DFT results

1. bare NiSi(010), in the setting Pnma, whose b is the shortest axis, surface Ni atom (bonded to 4 Si, and to Mo of the adsorbate; 0.1 Å below the adsorbate-free surface's top heavy atom) beside reacted MoF6 (split into F4Mo (on Ni and Si) and 2 × F (on Si)), coverage 0.89 per nm²: r2SCAN+rVV10 (remark: the thin slab distorts; the surface is metastable, as it has a lower form; other products may be lower) Ni-Si bond length (min) 2.28 Å, longest Ni–Si bond 2.42 Å, distance from surface Ni to the bonded Mo atom of the adsorbate 2.78 Å